Computed values

r2SCAN with spin–orbit coupling run on C8H16Mn3N6O16 (P-1, #2) finished: magnetic anisotropy constant = 0.030 MJ/m³, magnetic anisotropy energy = 0.029 meV per magnetic atom, spin magnetisation = 0.12 T
r2SCAN meta-GGA run on MgZrPt (Pnma) finished: states at the Fermi level = 0.64 per eV per atom
r2SCAN meta-GGA run on PrScGe (I4/mmm, #139) finished: mean Bader basin volume (Pr) = 25.1 Å³, mean Bader basin volume (Sc) = 16.2 Å³, mean Bader basin volume (Ge) = 34.6 Å³
r2SCAN meta-GGA run on Hf3N2 (R3m) finished: states at the Fermi level = 0.48 per eV per atom
r2SCAN meta-GGA run on LaAuZnAl2 (I-4m2, #119) finished: theoretical band gap with spin-orbit coupling = 0.00 eV
r2SCAN+rVV10 run on niobium tetrafluoride (I4/mmm, #139) finished: volume = 13 Å³/atom
r2SCAN meta-GGA run on Ca2Rh5InGa2 (P4/mbm, #127) finished: states at the Fermi level = 0.39 per eV per atom
r2SCAN meta-GGA run on HfPo (P63/mmc) finished: electrons per atom (filled shells, Hf 5d) = 3.3, band centre from the Fermi level (filled shells, Hf 5d) = -2.63 eV, electrons per atom (filled shells, Po 6p) = 4.2, band centre from the Fermi level (filled shells, Po 6p) = -4.66 eV
r2SCAN meta-GGA run on Hf2CoAl8 (P4/mmm) finished: states at the Fermi level per eV per atom of its element (Hf 5d) = 0.50, states at the Fermi level per eV per atom of its element (Co 3d) = 0.40, states at the Fermi level per eV per atom of its element (Al 3p) = 0.16
r2SCAN+rVV10 run on Ca2Y3Te6 (C2/m) finished: volume = 33 Å³/atom
r2SCAN+U run on LiCr2AsO6 (R3, #146) finished: formation energy = -2.1 eV/atom
r2SCAN meta-GGA run on SrGaGe (P3m1, #156) finished: mean Bader basin volume (Sr) = 20.3 Å³, mean Bader basin volume (Ga) = 24.7 Å³, mean Bader basin volume (Ge) = 29.8 Å³
HSE06 hybrid DFT run on BaMgCrF7 (P2_1/c, #14) finished: theoretical band gap = 5.9 eV
HSE06 hybrid DFT run on MgGaTe3 (P2_1/m, #11) finished: theoretical band gap = 0.0 eV
HSE06 hybrid DFT run on KGaAsH (P3m1, #156) finished: theoretical least direct gap = 1.89 eV, theoretical band gap with spin-orbit coupling = 1.79 eV
r2SCAN meta-GGA run on ScHf7 (Immm, #71) finished: states at the Fermi level = 0.44 per eV per atom
r2SCAN+rVV10 run on RbFeNbTe3 (P2_1/m, #11) finished: plasma frequency = 0.47 eV, rms Fermi velocity = 2.19 ×10⁵ m/s, resistivity times mean free path = 549 ×10⁻¹⁶ Ω m², lowest plasma frequency = 0.18 eV, highest plasma frequency = 0.75 eV, resistivity times mean free path along best axis = 234 ×10⁻¹⁶ Ω m²
r2SCAN meta-GGA run on BaLaCu2Ge2 (P-3m1) finished: nearest neighbours (Cu–Ge) = 2.47 Å, nearest neighbours (La–Ge) = 3.23 Å, nearest neighbours (Ba–Cu) = 3.50 Å
r2SCAN meta-GGA run on CaAg2In5 (Immm, #71) finished: electrons per atom (filled shells, Ag 4d) = 9.8, band centre from the Fermi level (filled shells, Ag 4d) = -5.55 eV, electrons per atom (filled shells, In 5s) = 1.2, band centre from the Fermi level (filled shells, In 5s) = -5.51 eV, electrons per atom (filled shells, In 5p) = 2.2, band centre from the Fermi level (filled shells, In 5p) = -3.31 eV
r2SCAN+U run on CaLaFeO4 (I4mm) finished: bulk modulus = 157 GPa
r2SCAN+rVV10 run on InBr3 (C2/m) finished: elastic constant (C44) = 5.7 GPa, elastic constant (C55) = 5.7 GPa, elastic constant (C66) = 12.4 GPa, elastic constant (C15) = 0.8 GPa, elastic constant (C25) = -1.5 GPa, elastic constant (C35) = -0.3 GPa
r2SCAN meta-GGA run on AgH2As3O9 (P-1, #2) finished: electrons per atom (filled shells, As 4p) = 1.2, band centre from the valence band top (filled shells, As 4p) = -6.92 eV, electrons per atom (filled shells, O 2p) = 4.8, band centre from the valence band top (filled shells, O 2p) = -4.37 eV
r2SCAN meta-GGA run on Tl5AtF8 (I-4, #82) finished: distance to the next valence band = 0.46 eV
r2SCAN shifted to the HSE06 gap with spin–orbit coupling run on RbAgPb2Br6 (R3) finished: refractive index at long wavelengths = 2.15, electronic permittivity = 4.60, refractive index at 589 nm = 2.34, birefringence at long wavelengths = 0.008, birefringence at 589 nm = 0.009, onset of direct absorption at 1 per μm = 2.42 eV